{"formula": "InGaZnO4 (amorphous, low density, 4.75 g/cm³)", "case": "O atom (bonded to 2 Ga and 1 Zn; 2.83 Å from the defect) at interstitial H (charge -1; as H on metal; nearest metals In at 1.8 Å, Ga at 2.8 Å, In at 3.1 Å, In at 3.1 Å and Zn at 3.2 Å)", "xc": "HSE06 on r2SCAN geometries", "remark": "such values missed their lab check; a learned potential made the glass; usually not the lowest form at this charge", "¹⁷O quadrupole coupling constant (C_Q) [MHz]": 5.64}